{"formula": "YScTiO5", "sg": "#55", "xc": "r²SCAN", "density [g/cm³]": 4.56, "cohesive energy [eV/atom]": 7.05}
{"formula": "Cu3GaO3", "sg": "#38", "case": "without spin polarization", "xc": "r2SCAN+U", "density [g/cm³]": 6.95, "states at Fermi level [per eV per atom]": 0.055}
{"formula": "ZrB8", "sg": "P-3m1", "xc": "r²SCAN", "density [g/cm³]": 3.90, "energy above competing phases [meV/atom]": 352, "cohesive energy [eV/atom]": 6.14, "states at Fermi level [per eV per atom]": 0.11}
{"formula": "K9Co7O16", "sg": "#3", "xc": "r2SCAN+U", "density [g/cm³]": 3.30}
{"formula": "Sr3IrO5", "sg": "#71", "xc": "r²SCAN", "density [g/cm³]": 6.09, "energy above competing phases [meV/atom]": 137, "cohesive energy [eV/atom]": 5.21}
{"formula": "MgPdV2O6", "sg": "P1", "xc": "r2SCAN+U", "density [g/cm³]": 5.05, "energy above competing phases [meV/atom]": 131}
{"formula": "Ag2MgO2", "sg": "#122", "xc": "r²SCAN", "density [g/cm³]": 6.71, "energy above competing phases [meV/atom]": 136, "cohesive energy [eV/atom]": 3.77}
{"formula": "AgTiO2", "sg": "P2/m", "xc": "r2SCAN+U", "density [g/cm³]": 6.01, "energy above competing phases [meV/atom]": 57, "states at Fermi level [per eV per atom]": 0.10}
{"formula": "TiMo3Sn2", "sg": "#156", "xc": "r²SCAN", "density [g/cm³]": 7.98, "energy above competing phases [meV/atom]": 76, "cohesive energy [eV/atom]": 4.73, "states at Fermi level [per eV per atom]": 0.53}
{"formula": "ZrTi2Nb", "sg": "#164", "xc": "r²SCAN", "density [g/cm³]": 6.09, "energy above competing phases [meV/atom]": 81, "cohesive energy [eV/atom]": 5.29, "states at Fermi level [per eV per atom]": 1.00}
{"formula": "RbN", "sg": "#47", "xc": "r²SCAN", "density [g/cm³]": 2.45, "energy above competing phases [meV/atom]": 54, "cohesive energy [eV/atom]": 2.86, "states at Fermi level [per eV per atom]": 0.25}
{"formula": "ZnHfF6", "sg": "R-3", "case": "no spin", "xc": "r²SCAN", "density [g/cm³]": 5.13, "cohesive energy [eV/atom]": 5.15}
{"formula": "Ni2MoS5", "sg": "#10", "xc": "r2SCAN+rVV10", "density [g/cm³]": 4.62, "energy above competing phases [meV/atom]": 84, "cohesive energy [eV/atom]": 4.50, "states at Fermi level [per eV per atom]": 0.20}
{"formula": "YMnO4", "sg": "I41/amd", "xc": "r²SCAN", "density [g/cm³]": 4.41, "energy above competing phases [meV/atom]": 63, "cohesive energy [eV/atom]": 5.76}
{"formula": "Mn13O16(PO4)2", "sg": "#24", "xc": "r2SCAN+U", "density [g/cm³]": 4.62, "energy above competing phases [meV/atom]": 21}
{"formula": "CaCdSe2", "sg": "#194", "xc": "r²SCAN", "density [g/cm³]": 5.17, "energy above competing phases [meV/atom]": 181, "cohesive energy [eV/atom]": 3.42}
{"formula": "Sn2(PO4)F", "sg": "P21/c", "xc": "r2SCAN+rVV10", "density [g/cm³]": 4.51, "energy above competing phases [meV/atom]": 24, "cohesive energy [eV/atom]": 4.93}
{"formula": "LaCoInO5", "sg": "R-3", "xc": "r2SCAN+U", "density [g/cm³]": 6.79, "energy above competing phases [meV/atom]": 58}
{"formula": "LaAu3Zn5", "sg": "#194", "xc": "r²SCAN", "density [g/cm³]": 10.56, "energy above competing phases [meV/atom]": 102, "cohesive energy [eV/atom]": 2.76, "states at Fermi level [per eV per atom]": 0.42}
{"formula": "InVO3", "sg": "#14", "case": "without spin polarization", "xc": "r2SCAN+U", "density [g/cm³]": 3.86}
{"formula": "Ag3VO4", "sg": "#148", "xc": "r²SCAN", "density [g/cm³]": 6.53, "energy above competing phases [meV/atom]": 64, "cohesive energy [eV/atom]": 4.28}
{"formula": "LuMoO3", "sg": "P-1", "case": "no spin", "xc": "r²SCAN", "density [g/cm³]": 8.93, "cohesive energy [eV/atom]": 6.61}
{"formula": "Co2RuSb4", "sg": "#12", "xc": "r2SCAN+rVV10", "density [g/cm³]": 9.15, "energy above competing phases [meV/atom]": 144, "cohesive energy [eV/atom]": 4.02, "states at Fermi level [per eV per atom]": 0.34}
{"formula": "TaNi9Ga2", "sg": "#123", "xc": "r²SCAN", "density [g/cm³]": 10.34, "energy above competing phases [meV/atom]": -2, "cohesive energy [eV/atom]": 4.95, "states at Fermi level [per eV per atom]": 0.48}
{"formula": "BaIrO4", "sg": "Pm", "xc": "r²SCAN", "density [g/cm³]": 7.44, "energy above competing phases [meV/atom]": 127, "cohesive energy [eV/atom]": 4.95}
{"formula": "GaSi2Sb", "sg": "#31", "xc": "r2SCAN+rVV10", "density [g/cm³]": 4.30, "cohesive energy [eV/atom]": 3.89, "states at Fermi level [per eV per atom]": 0.018}
{"formula": "BaMnNb4O8", "sg": "P4/m", "xc": "r²SCAN", "density [g/cm³]": 6.53, "energy above competing phases [meV/atom]": 84, "cohesive energy [eV/atom]": 6.43, "states at Fermi level [per eV per atom]": 0.10}
{"formula": "CsKCoH3", "sg": "Cmcm", "xc": "r²SCAN", "density [g/cm³]": 3.16, "energy above competing phases [meV/atom]": 237, "cohesive energy [eV/atom]": 2.23}
{"formula": "TiTa2NbFe8Sn4", "sg": "P4/mmm", "xc": "r²SCAN", "density [g/cm³]": 10.08, "energy above competing phases [meV/atom]": 54, "cohesive energy [eV/atom]": 4.88, "states at Fermi level [per eV per atom]": 0.46}
{"formula": "Mg2WFe", "sg": "#63", "xc": "r²SCAN", "density [g/cm³]": 6.95, "energy above competing phases [meV/atom]": 336, "cohesive energy [eV/atom]": 3.68, "states at Fermi level [per eV per atom]": 0.50}
{"formula": "YTiNb", "sg": "#139", "xc": "r²SCAN", "density [g/cm³]": 5.32, "energy above competing phases [meV/atom]": 242, "cohesive energy [eV/atom]": 4.84, "states at Fermi level [per eV per atom]": 0.97}
{"formula": "In3Ge2", "sg": "#164", "xc": "r²SCAN", "density [g/cm³]": 6.05, "cohesive energy [eV/atom]": 2.92, "states at Fermi level [per eV per atom]": 0.28}